crystal	space group	system	theory	remark	result
the gas-phase dissociation Se(NMe2) → Se + NMe2	-	-	B2GP-PLYP-D3(BJ)//ωB97X-D3(BJ)	not checked against measurements	bond dissociation energy at 0 K 2.49 eV
GaAs	#216	ordered substitutional alloy with Cd occupying 1/8 of the Ga sites, cell formula Ga7CdAs8, SG F-43m, charge 0, tensile axis [111], other σij = 0	DFT (r2SCAN)	-	transverse strain (along [1-10], at 1% tensile strain) -0.3 %; transverse strain (along [1-10], at 2.5% tensile strain) -0.6 %; transverse strain (along [1-10], at 5% tensile strain) -1.2 %; transverse strain (along [1-10], at 7.5% tensile strain) -1.6 %; transverse strain (along [1-10], at 10% tensile strain) -1.9 %; transverse strain (along [1-10], at 12.5% tensile strain) -2.1 %
HBr/cubic TaN(100) adsorption system (bare surface, distorted)	-	coverage 0.65 per nm², reacted: split into Br (on Ta) and H (on Ta), 1 Br-H bond opened	rev-vdW-DF2	the same calculation in r2SCAN+rVV10 missed its lab check; the thin slab distorts; the surface is metastable, as it has a lower form	reactive adsorption energy from the gas (negative if exothermic) -2.61 eV
gas-phase Mo(CO)5···SiH3NHSiH3 prereaction complex leading to MoH(N(SiH3)2)(CO)5	-	singlet; second reactant: a molecular model of an imide bridge; surface modeled: silicon nitride	ωB97X-D3(BJ)	-	H-N distance (bond that the reaction breaks) 1.02 Å; H-N Mayer bond order (bond that the reaction breaks) 0.88; Mo-H distance (bond that the reaction forms) 2.79 Å; Mo-H Mayer bond order (bond that the reaction forms) 0.04; Mo-N distance (bond that the reaction forms) 2.38 Å; Mo-N Mayer bond order (bond that the reaction forms) 0.28